DFT results

Formula, Symmetry, Case, Functional, Result
Au3BaGe, "P4/nmm, no. 129", "In on the Au site (site 1 of 3), 8.33% In", DFT (r2SCAN), average DOS within approximately ±0.4 eV of the Fermi level 0.383 states/eV per atom
Cu2NiTi, "P4/nmm, no. 129", -, DFT (r2SCAN), ΔHf -0.19 eV per atom